DFT results

Within DFT-LDA, CaCu<sub>2</sub>Se<sub>2</sub> (P-3m1) is found to have an enthalpy of formation of -0.87 eV per atom.